Q: What does r2SCAN give for Mg2GaCr3S8 (space group R-3m)?
A: The band centre from the valence band top (filled shells, S 3p) is -2.37 eV.

Task: estimate the r2SCAN+SOC result for cation-ordered rocksalt Li3NbO4.
Answer: r2SCAN gap with the coupling 4.47 eV

Task: estimate the r2SCAN result for Ta3WMo (space group C2/m).
Answer: reflectance (450 nm) 51 %, reflectance (550 nm) 54 %, reflectance (633 nm) 56 % and reflectance (650 nm) 56 %

Task: estimate the HSE06 result for InGaSn2S5 (space group Cmc21).
Answer: calculated band gap 1.24 eV